{"compound": "La2Sn2O7", "space_group": "Fd-3m", "system": "-3% uniaxial strain along [001], other dimensions held", "method": "DFT-r2SCAN", "average nearest-neighbor distance [Å]": 2.126, "shortest Sn–X distance (X in the first shell) [Å]": 2.057, "maximum first-shell bond length around tin [Å]": 2.073}
{"compound": "As4 Ni3 Pd1 Zr3", "space_group": "Pm", "method": "SOGGA", "E_form [eV atom⁻¹]": -0.88}
{"compound": "Ag1 In2 Li1 Se4", "space_group": "I-4", "method": "HISS", "wavenumber of the lowest-lying optical phonon at the Brillouin zone centre (negative if imaginary) [cm⁻¹]": 46.91}
{"compound": "Co3 Ni1 Pd4", "space_group": "Pmm2", "system": "uniaxial [010] strain of +1%", "method": "EAM (force field)", "energy relative to the unstrained structure [meV/atom]": 0.733, "σ (uniaxial, tension positive) [GPa]": 1.787}
{"compound": "Al1 Fe1 La2 O6", "space_group": "C2/m", "method": "DFT-r2SCAN", "largest on-site spin moment [μB]": 4.103}
{"compound": "Sr2NiF6", "space_group": "Cmce", "method": "DFT-PBEsol", "remark": "doubtful", "CBM effective mass [m₀]": 7.67}
{"compound": "cadmium metagermanate", "space_group": "R-3c", "system": "pressure: 10 GPa", "method": "DFT (LDA)", "hole eff. mass (directional harmonic avg.) [m₀]": 1.853}
{"compound": "In2GaAlO4", "space_group": "I-4", "method": "DFT-HSE06", "D_calc [g/cm³]": 5.243, "average nearest-neighbor distance [Å]": 2.030, "lattice constant a [Å]": 5.527, "lattice parameter c [Å]": 8.093, "mean distance d_avg of the 2 nearest atoms from the O site [Å]": 1.803}